Calculated properties

Calculations on Zr4PTe5 (C2/m) with r2SCAN+rVV10 yield an abs. cross section per particle volume (small sphere in water, 400–700 nm) of 17 μm²/μm³ and an abs. cross section per particle volume (small sphere in water, 700–1350 nm) of 4.5 μm²/μm³.

With HSE, we obtain for CsPaCl5 (C2/c) a calculated band gap Eg of 3.29 eV.

Calculations on Y4ScMg3 (P4/mmm) with r²SCAN yield a ρ × λ (worst axis) of 60.2 ×10⁻¹⁶ Ω m².

Calculations on Y4TiRh5 (P4/mmm) with r²SCAN yield a bare conduction-electron plasma energy Ep of 3.89 eV, a lowest bare plasma energy over all polarisations of 3.81 eV, a ħω of the lowest plasmon of 11.03 eV, a plasmonic figure of merit −ε′/ε″ at 633 nm of 0.20, a total solar absorptance of an opaque surface of 41 % and a luminous transmittance of a 10 nm thick film of 38 %.

Calculations on Ti2Co2Zn (P4/mbm) with r²SCAN yield a colour parameter L* of 79, a colour parameter a* of 1, a b* (CIELAB color) of 1 and a metric chroma C*ab of 1.

With r²SCAN, we obtain for Ti2AlN (P63/mmc) a single-crystal elastic constant C11 of 339 GPa, a single-crystal elastic constant C12 of 72.3 GPa, a single-crystal elastic constant C13 of 94.3 GPa, a single-crystal elastic constant C33 of 312 GPa and a single-crystal elastic constant C44 of 138 GPa.

Calculations on La2Cu7In3 (P2/m) with r²SCAN yield an absorptive part of the interband relative permittivity at 0.5 eV of 84, an absorptive part of the interband relative permittivity at 0.75 eV of 52, an absorptive part of the interband relative permittivity at 1 eV of 36, an absorptive part of the interband relative permittivity at 1.25 eV of 26, an absorptive part of the interband relative permittivity at 1.5 eV of 18 and an absorptive part of the interband relative permittivity at 2 eV of 14.

With r²SCAN, we obtain for CaTcIrSi2 (I-4m2) an average Bader charge of Ca of 1.43 e, an average Bader charge of Tc of -0.56 e, an average Bader charge of Ir of -1.76 e and an average Bader charge of Si of 0.44 e.

With r2SCAN+rVV10, we obtain for C14H14MnN2O5S2 (C2/c) a N 2p orbital occupancy per atom of 3.3, a centre of gravity of the occupied N 2p states with respect to the top of the valence band of -5.31 eV, a H 1s orbital occupancy per atom of 0.6, a centre of gravity of the occupied H 1s states with respect to the top of the valence band of -7.32 eV, a Mn 3d orbital occupancy per atom of 5.2 and a centre of gravity of the occupied Mn 3d states with respect to the top of the valence band of -1.76 eV.

With r²SCAN, we obtain for NaMgIrO4 (Imma) a mean Bader basin volume V_Bader of Na of 8.7 Å^3, a mean Bader basin volume V_Bader of Mg of 4.8 Å^3, a mean Bader basin volume V_Bader of Ir of 12.2 Å^3 and a mean Bader basin volume V_Bader of O of 14.8 Å^3.

With r²SCAN, we obtain for Sc3RuAl3Ge2 (P-62m) a bare conduction-electron plasma energy Ep of 1.94 eV, a lowest bare plasma energy over all polarisations of 1.67 eV, a ħω of the lowest plasmon of 16.51 eV, a total solar absorptance of an opaque surface of 50 %, a luminous transmittance of a 10 nm thick film of 24 % and a width of the energy range where the principal components of Re ε differ in sign of 0.00 eV.

With r2SCAN+rVV10, we obtain for Ba4AgZn (P4/mmm) a Ba 5p orbital occupancy per atom of 6.0, an occupied Ba 5p band center relative to the Fermi level of -14.39 eV, an Ag 4d orbital occupancy per atom of 9.9, an occupied Ag 4d band center relative to the Fermi level of -4.82 eV, a Zn 3d orbital occupancy per atom of 10 and an occupied Zn 3d band center relative to the Fermi level of -7.16 eV.

Calculations on Nb2Ir2Au (P4/mbm) with r²SCAN yield a 4d-projected local density of states at the Fermi level per eV per niobium atom of 0.89, a 5d-projected local density of states at the Fermi level per eV per iridium atom of 0.38 and a 5d-projected local density of states at the Fermi level per eV per gold atom of 0.15.

Calculations on PdCu9Au2 (P4/mmm) with r²SCAN yield a colour parameter L* of 85, a colour parameter a* of 1, a b* (CIELAB color) of 8 and a metric chroma C*ab of 8.

Calculations on Sr2Au4GeSi3 (P-4m2) with r²SCAN yield an electronic DOS at the Fermi energy of 0.35 per eV per atom.

With r²SCAN, we obtain for cubic argentous oxide (Pn-3m) an Ag 4d orbital occupancy per atom of 9.7, a centre of gravity of the occupied Ag 4d states with respect to the top of the valence band of -3.36 eV, an O 2p orbital occupancy per atom of 5.1 and a centre of gravity of the occupied O 2p states with respect to the top of the valence band of -4.23 eV.